DFT results

Crystal	Symmetry	System	Theory	Remark	Result
orthorhombic InGaAsP	Pmm2, No. 25	-	PET-OMat-S (machine-learned potential)	-	bulk modulus K 59 GPa
rhombohedral Hf2ZrTi2N5	R-3m, No. 166	+1.5% [0001] uniaxial strain	GGA-PBE	-	volume 11 Å³/atom
tetragonal CaTiO2Te	P4/mmm, No. 123	-	DFT-LDA	-	volume 17 Å³/atom
rhombohedral GaBSb2	R3m, No. 160	-	revTPSS	-	mean density of states in a window of roughly ±0.2 eV centred on E_F 0.063 states/eV per atom
monoclinic RuFeS4	P2/m, No. 10	-	DFT-LDA	doubtful	harmonic average of the effective mass of holes over crystal directions 0.850 m0
RuNbO4	Cmmm	+2.4% uniaxial strain along [010]	GGA-PBEsol	-	mean density of states in a window of roughly ±0.2 eV centred on E_F 0.756 states/eV per atom; E_strained − E_unstrained 7.275 meV atom⁻¹; uniaxial stress (tension positive) 8.641 GPa
Ba3ICl5	-	atomically thin sheet, with the lattice vectors of Pb3ICl5	HSE06@PBE	-	calculated energy band gap 5.3 eV
monoclinic Mg3Al2N4	C2/c, No. 15	-	GGA-PBEsol	-	conduction-band effective mass 0.27 m0
Li3AuI4	I4/mmm	-	PET-MAD-S 1.6 (machine-learned potential)	-	lowest optical-branch frequency at the BZ center (negative for an imaginary mode) -39.52 cm-1
BaPbZr2O6	P4/mmm	+1.6% uniaxial strain along [001], other dimensions held	GGA-PBEsol	-	calculated energy band gap 3.2 eV
monoclinic Ga8Se7S	Pm, No. 6	-	rev-vdW-DF2	-	calculated energy band gap 0.7 eV
cubic cesium trifluorostannate	Pm-3m, No. 221	-	GGA-PBEsol	-	polycrystalline longitudinal elastic wave velocity v_l 3.827 km/s; transverse sound velocity v_t of the polycrystalline aggregate 1.908 km/s; Debye temperature from elastic constants 231.4 K
tetragonal Cd4HgTe5	I-4, No. 82	-	Stillinger-Weber (force field)	-	arithmetic mean of the Voigt and Reuss shear moduli 18.73 GPa; Young's modulus (Voigt–Reuss–Hill average) 49.00 GPa; C11 64.65 GPa; C12 30.13 GPa; C13 32.91 GPa; C33 61.86 GPa
trigonal Sc2Ge2Te5	P-3m1, No. 164	P-3m1-ordered, unlike-pair fraction 43%	PET-OMAD-S (machine-learned potential)	doubtful: it includes the strain energy of another functional's geometry	energy per atom referenced to the P-3m1-ordered phase with 29% unlike pairs 1.546 meV atom⁻¹
Ruddlesden-Popper Sr2ZrO4	I4/mmm	+1.6% biaxial strain in the (001) plane	HSE06@PBE	-	calculated energy band gap 5.0 eV
ScAl3O6	Cm	-	GGA-PBE	-	harmonic average of the effective mass of holes over crystal directions 0.797 m0